DFT results

eta-carbide CCo2W4
functional: r2SCAN
plasma frequency anisotropy ω_p,mid/ω_p,max along the principal axes: 1
flat-surface solar absorptance: 40 %
daylight transmittance at a film thickness of 200 nm: 0.00 %
plasmonic FOM (−Re ε/Im ε) at 555 nm: 0.00
R(555 nm): 55 %
reflectance contrast between polarisations at 555 nm: 0 points